Compound; Case; Method; Remark; Result
Al at the Σ11 (332)[1-10] symmetric tilt grain boundary in bcc Mo; substituting for Mo 3.8 Å from the boundary plane, one solute atom per 0.93 nm²; r2SCAN; this method missed its lab check; E_seg relative to a substitutional site in bulk Mo (negative if bound) 0.07 eV
interfacial W at coincident Mo(110)/3C-SiC(111) (Si-terminated); most compressed Mo site, solute density 1/0.84 nm⁻², coincidence cell 6:5, twist 19.5°, ε(SiC) = 2.3%, 0.2%; r2SCAN; "not checked against measurements; an idealized interface, with no sites tried inside the SiC"; E_seg relative to a substitutional site in bulk Mo (negative if bound) 0.04 eV
titanium at the coincidence-lattice interface between the (001) faces of Mo and TiN; Mo replaced by a solute atom 1.8 Å from the interface, coverage one solute per 0.79 nm², 8 and 9 surface cells matched, relative rotation 45°, TiN strained -0.7% and -0.7%; r2SCAN; "not checked against measurements; an idealized interface, with no sites tried inside the TiN"; E_seg relative to a substitutional site in bulk Mo (negative if bound) 0.45 eV
Mn at the Mo(110)/α-quartz SiO₂(0001) coincidence interface with O-terminated SiO₂; most stable interstitial configuration, interfacial area of 1.19 nm² per solute, 17:6 surface-cell matching, rotated 4.7°, strains of -0.9% and -4.3% applied to SiO₂; r2SCAN; "not checked against measurements; an idealized interface, with no sites tried inside the SiO2; the partner has distorted"; E_seg relative to a substitutional site in bulk Mo (negative if bound) -0.62 eV
W at the coincidence interface of Mo(110) with Ti(0001); substituting on the most compressed Mo site, one solute atom per 1.05 nm², matched at 15:14 surface cells, rotated by 0.4°, Ti strained by 1.4% and -0.6%; r2SCAN; "not checked against measurements; an idealized interface, with no sites tried inside the Ti; the partner has distorted; a lower, rearranged form isn't counted"; E_seg relative to a substitutional site in bulk Mo (negative if bound) 0.02 eV
Al segregant at the coincidence interface between Mo(110) and β-Si₃N₄(0001); one solute per 1.05 nm² of interface, lattice-matched at 15:2 surface cells with a 19.5° twist, mismatch strain of 3.6% and 1.5% taken up by Si₃N₄; r2SCAN; "not checked against measurements; an idealized interface, with no sites tried inside the Si3N4"; energy change on moving the solute from a substitutional site in bulk Mo to the most stable segregation site -0.30 eV
Zn at the coincidence interface of Mo(110) with Al-terminated α-Al2O3(0001); substituting on the most open Mo site, one solute atom per 0.77 nm², matched at 11:4 surface cells, rotated by 7.1°, Al2O3 strained by 2.4% and -3.9%; r2SCAN; "not checked against measurements; an idealized interface, with no sites tried inside the Al2O3; the cell's two interfaces act on each other across the thin layer"; E_seg relative to a substitutional site in bulk Mo (negative if bound) -0.19 eV
titanium at the coincidence-lattice interface between Mo(110) and bcc Ta(110); 0.63 nm² of interface per solute atom, supercell with 9:8 surface cells, rotation angle 19.5°, in-plane strains in Ta of 1.1% and 1.1%; r2SCAN; "not checked against measurements; an idealized interface, with no sites tried inside the Ta; an atom of the conductor has entered the other material"; energy change on moving the solute from a substitutional site in bulk Mo to the most stable segregation site 0.13 eV
Cu segregant at the Ta-terminated Mo(110)/WC-type TaN(0001) coincidence interface; most compressed Mo site, solute density 1/1.05 nm⁻², coincidence cell 15:14, twist 0.4°, ε(TaN) = 1.4%, -0.7%; r2SCAN; "not checked against measurements; an idealized interface, with no sites tried inside the TaN"; E_seg relative to a substitutional site in bulk Mo (negative if bound) 0.25 eV
chlorine at the coincidence-lattice interface between Mo(110) and the N-terminated (000-1) face of wurtzite-structure AlN; one solute per 0.84 nm² of interface, lattice-matched at 6:5 surface cells with a 19.5° twist, mismatch strain of 1.4% and -0.6% taken up by AlN; RPBE; "not checked against measurements; an idealized interface, with no sites tried inside the AlN"; energy change on moving the solute from a substitutional site in bulk Mo to the most stable segregation site -2.57 eV